According to ωB97M-V/SMD//B3LYP-D4, the aqueous cleavage of the Si-N bond of Si(NHSiH3)3-NH2 (a cluster model of silicon nitride) by H3PO4 with H3O⁺ (3 further explicit waters, etchant at 1 mol/L, its parts already together, associative path) (remark: this method missed its lab check; in ωB97M-V/SMD it lies below a neighboring minimum, so is no barrier from that side) has a Gibbs free energy of the first transition state (Si-O bond formation) relative to the separated reactants at 25 °C of -10.2 kJ/mol.
At the LC-ωPBE-D3(BJ)/SMD//B3LYP-D4 level, the aqueous cleavage of the Ge-H bond of Ge(GeH3)2F-H (a cluster model of germanium) by water (3 further explicit waters, in pure water, associative path) (remark: this method missed its lab check; no saddle was found, so a constrained structure stands in for it) shows a Gibbs free energy of the first transition state (Ge-O bond formation) relative to the separated reactants at 25 °C of 22.9 kJ/mol.
At the LC-ωPBE-D3(BJ)/SMD//B3LYP-D4 level, the Si–Si cleavage step in silicon wet etching by aqueous OH⁻ with N(CH3)4⁺ (cluster model Si(SiH3)F2-SiH3) (3 further explicit waters, etchant at 1 mol/L, its parts already together, associative path) (remark: this method missed its lab check; in ωB97M-V/SMD it lies below a neighboring minimum, so is no barrier from that side) shows a G(TS1) − ΣG(isolated reactants) at 25 °C (Si–O bond formation and 2 H transfers) of 19.3 kJ/mol.
According to LC-ωPBE-D3(BJ)/SMD//B3LYP-D4, the aqueous cleavage of the Sb-O bond of Sb(OH)2-OSb(OH)2 (a cluster model of the native oxide of a III-V compound of Sb) by HCl (3 further explicit waters, etchant at 1 mol/L, its parts already together, associative path) (remark: this method missed its lab check; in ωB97M-V/SMD it lies below a neighboring minimum, so is no barrier from that side) has a Gibbs free energy of the first transition state (Sb-Cl bond formation and H transfer) relative to the separated reactants at 25 °C of 6.5 kJ/mol.
According to PBE0-D3(BJ)/SMD//B3LYP-D4, the aqueous cleavage of the As-O bond of As(OH)2-OAs(OH)2 (a cluster model of the native oxide of a III-V compound of As) by acid hydrolysis with H3O⁺ (3 further explicit waters, etchant at 1 mol/L, associative path) (remark: this method missed its lab check; in ωB97M-V/SMD it lies below a neighboring minimum, so is no barrier from that side; probably too high, as the hydronium must stay beside the bond) has a Gibbs free energy of the first transition state (As-O bond formation) relative to the separated reactants at 25 °C of 59.0 kJ/mol and a G_rel of transition state 2 (H transfer and As–O bond rupture, 25 °C, zero at the isolated reactants) of 51.4 kJ/mol.
At the ωB97M-V/SMD//B3LYP-D4 level, the aqueous cleavage of the Ge-O bond of Ge(OGeH3)(OH)2-OGeH3 (a cluster model of GeO2) by water (3 further explicit waters, in pure water, associative path) (remark: this method missed its lab check; in ωB97M-V/SMD it lies below a neighboring minimum, so is no barrier from that side) shows a Gibbs free energy of the first transition state (Ge-O bond formation) relative to the separated reactants at 25 °C of 32.3 kJ/mol, a free energy of the second transition state (2 hydrogen transfers) with respect to the isolated reactants at 25 °C of 63.2 kJ/mol and a ΔG‡ for H transfer via TS3 measured from the separated reactants at 25 °C of 60.7 kJ/mol.
According to ωB97M-V/SMD//B3LYP-D4, the aqueous cleavage of the Si-O bond of Si(OH)3-OH by H3PO4 with H3O⁺ (3 further explicit waters, etchant at 1 mol/L, its parts already together, associative path) (remark: this method missed its lab check; in ωB97M-V/SMD it lies below a neighboring minimum, so is no barrier from that side) has a Gibbs free energy of the first transition state (Si-O bond formation) relative to the separated reactants at 25 °C of 40.8 kJ/mol.
According to r²SCAN-D4/SMD//B3LYP-D4, the aqueous cleavage of the Si-H bond of SiH(SiH3)2-H (a cluster model of silicon) by HF with acetic acid (3 further explicit waters, etchant at 1 mol/L, its parts already together, associative path) (remark: this method missed its lab check; in ωB97M-V/SMD it lies below a neighboring minimum, so is no barrier from that side) has a G(TS1) − ΣG(isolated reactants) at 25 °C (Si–F bond formation and 3 H transfers) of 74.7 kJ/mol and a ΔG(TS2) vs. separated reactants (Si-H breaks, 2 H transfers, 25 °C) of 67.8 kJ/mol.
At the ωB97M-V/SMD//B3LYP-D4 level, OH⁻-mediated Si–Ge bond scission in the SiGe model cluster SiF3-GeH3 in water (3 further explicit waters, etchant at 1 mol/L, associative path) (remark: this method missed its lab check; no saddle was found, so a constrained structure stands in for it) shows a Gibbs free energy of the first transition state (Si-O bond formation) relative to the separated reactants at 25 °C of 42.0 kJ/mol and a Gibbs free energy of TS4 (Si–O bond formation) relative to the separated reactants at 25 °C of -31.0 kJ/mol.
At the LC-ωPBE-D3(BJ)/SMD//B3LYP-D4 level, the aqueous cleavage of the Si-F bond of Si(OSiH3)3-F (a cluster model of fluorinated SiO2) by OH⁻ (3 further explicit waters, etchant at 1 mol/L, associative path) (remark: this method missed its lab check; no saddle was found, so a constrained structure stands in for it) shows a Gibbs free energy of the first transition state (Si-O bond formation) relative to the separated reactants at 25 °C of 46.9 kJ/mol.
At the PBE0-D3(BJ)/SMD//B3LYP-D4 level, the breaking of the silicon-silicon bond in Si(OH)3-SiH3 (a molecular model of silicon) by liquid water (2 further explicit waters, in pure water, associative path) (remark: this method missed its lab check; in ωB97M-V/SMD it lies below a neighboring minimum, so is no barrier from that side) shows a G(TS1) − ΣG(isolated reactants) at 25 °C (Si–O bond formation and 2 H transfers) of 87.3 kJ/mol, a Gibbs free energy of the second transition state (H transfer) relative to the separated reactants at 25 °C of 85.0 kJ/mol and a ΔG_TS4 relative to the sum of the isolated reactants (H transfer, T = 25 °C) of 78.6 kJ/mol.
According to ωB97M-V/C-PCM//B3LYP-D4, the splitting of the Si–Br bond in SiH2(SiH3)–Br (a cluster mimicking Si after halogen-based etching) on reaction with HF under aqueous conditions (3 further explicit waters, etchant at 1 mol/L, associative path) (remark: this method missed its lab check; in ωB97M-V/SMD it lies below a neighboring minimum, so is no barrier from that side) has a G(TS1) − ΣG(isolated reactants) at 25 °C (Si–F bond formation and 2 H transfers) of 33.6 kJ/mol.